Computed values

Crystal, Symmetry, System, Theory, Remark, Step dipole per period along the edge (positive values lower the work function) [D]
CoSi2, -, "open step along [11-2] on the (111) surface, fluorite structure, unreconstructed, terrace ending in a whole Si-Co-Si layer, one layer high, from the vicinal (375) surface with terraces 9.4 Å wide, second lowest-energy edge termination in PBEsol at midway chemical potentials, whose least coordinated atom is Si with 5 neighbours, stoichiometric", DFT (PBEsol), such dipoles came out smaller than the few measured ones, 0.367
Ru, P63/mmc, "step along [-12-10] (that of faces tilted towards (0001)) on the (10-11) surface, unreconstructed, terrace ending in a close pair of planes, one layer high, from the vicinal (30-34) surface with terraces 15.6 Å wide, second lowest-energy edge termination in PBEsol, whose least coordinated atom is Ru with 7 neighbours", DFT (PBEsol), such dipoles came out smaller than the few measured ones, 0.191
cubic Ir, "Fm3̄m, no. 225", "type-B ledge (close-packed, with a triangular microfacet as its riser) on the (111)-oriented surface, one atomic layer in height, derived from (775) without reconstruction, steps separated by terraces of width 14.9 Å", RPBE on rescaled PBEsol geometries, such dipoles came out smaller than the few measured ones, 0.108
NiSi₂, -, "close-packed A-step edge (square microfacet) on the (111) face, fluorite-type, no reconstruction, one-trilayer-high step from the (223) vicinal surface, 15.4 Å wide terraces with full Si-Ni-Si termination, edge termination ranked third in stability by PBEsol at the midpoint of the chemical potential range, minimum coordination number 4 (on Ni), Si-deficient by 1 atom per period with respect to the crystal and its terraces", r2SCAN+rVV10 on rescaled PBEsol geometries, "rough, as it depends on the slab's thickness; such dipoles came out smaller than the few measured ones", 0.073
cubic Ta, "Im3̄m, no. 229", "[11̄0]-oriented step edge on the (110) face, one atomic layer in height, derived from (3 3 2̄) without reconstruction, steps separated by terraces of width 4.9 Å", RPBE on rescaled PBEsol geometries, such dipoles came out smaller than the few measured ones, 0.580
cubic AlRu, "Pm3̄m, no. 221", "surface step running in the [011] direction on the (100) facet with aluminum termination, vicinal (5 1̄ 1), 10.5 Å terraces, step height one layer, no reconstruction, stoichiometric, lowest-energy PBEsol edge termination at mid-range μ, minimum edge CN = 6 on Al", RPBE on rescaled PBEsol geometries, such dipoles came out smaller than the few measured ones, -0.735
cubic Mo, "Im3̄m, no. 229", "ledge along [01̄1] characteristic of vicinal planes tilted towards (100) from the (211) face, one atomic layer in height, derived from (12 5 5) without reconstruction, steps separated by terraces of width 15.3 Å", DFT (PBEsol), such dipoles came out smaller than the few measured ones, 0.142
cubic TiN, "Fm3̄m, no. 225", "[011]-oriented step edge on the (100) face, stepped (3 1̄ 1) surface, terraces 4.5 Å across, non-reconstructed one-layer step, edge termination of second-lowest PBEsol formation energy with chemical potentials halfway between their limits, most undercoordinated atom Ti (3 neighbors), depleted in N by 0.5 atoms per repeat length relative to bulk and terraces", r2SCAN+rVV10 on rescaled PBEsol geometries, "run without spin, though a magnetic state lies lower; such dipoles came out smaller than the few measured ones", -0.234
WSi₂, -, "[11̄1]-oriented step edge on the (110) face, C11b structure, unreconstructed, one layer high, from the vicinal (2 1 -1) surface with terraces 5.9 Å wide, third lowest-energy edge termination in PBEsol at midway chemical potentials, whose least coordinated atom is W with 5 neighbours, with 1 fewer Si atom per period than the crystal and its terraces would have", r2SCAN+rVV10 on rescaled PBEsol geometries, such dipoles came out smaller than the few measured ones, 0.377
W, Im-3m, "step along [001] on the (110) surface, unreconstructed, one layer high, from the vicinal (310) surface with terraces 4.5 Å wide", LDA on rescaled PBEsol geometries, such dipoles came out smaller than the few measured ones, 0.286
Al3Sc, -, "A step (close-packed, with a square microfacet) on the (111) surface, L12 structure, unreconstructed, one layer high, from the vicinal (112) surface with terraces 6.7 Å wide, second lowest-energy edge termination in PBEsol at midway chemical potentials, whose least coordinated atom is Al with 7 neighbours, with 0.33 fewer Sc atoms per period than the crystal and its terraces would have", DFT (PBEsol), such dipoles came out smaller than the few measured ones, 0.246
MoSi2, -, "step along [1-11] on the (110) surface, C11b structure, unreconstructed, one layer high, from the vicinal (2 1 -1) surface with terraces 5.9 Å wide, lowest-energy edge termination in PBEsol at midway chemical potentials, whose least coordinated atom is Si with 5 neighbours, stoichiometric", DFT (PBEsol), such dipoles came out smaller than the few measured ones, -0.209
cubic Cu, "Fm3̄m, no. 225", "[11̄0]-oriented step edge on the (110) face, one atomic layer in height, derived from (5 5 1̄) without reconstruction, steps separated by terraces of width 8.9 Å", RPBE on rescaled PBEsol geometries, "rough, as it depends on the slab's thickness; such dipoles came out smaller than the few measured ones", -0.015
cubic AlNi, "Pm3̄m, no. 221", "[11̄0]-oriented step edge on the (110) face, stepped (3 3 1̄) surface, terraces 8.6 Å across, non-reconstructed one-layer step, edge termination of second-lowest PBEsol formation energy with chemical potentials halfway between their limits, most undercoordinated atom Ni (7 neighbors), depleted in Al by 0.5 atoms per repeat length relative to bulk and terraces", r2SCAN+rVV10 on rescaled PBEsol geometries, "rough, as it depends on the slab's thickness; such dipoles came out smaller than the few measured ones", 0.132
cubic Al, "Fm3̄m, no. 225", "[010]-oriented step edge on the (100) face, one atomic layer in height, derived from (401) without reconstruction, steps separated by terraces of width 8.0 Å", RPBE on rescaled PBEsol geometries, "rough, as it depends on the slab's thickness; such dipoles came out smaller than the few measured ones", 0.042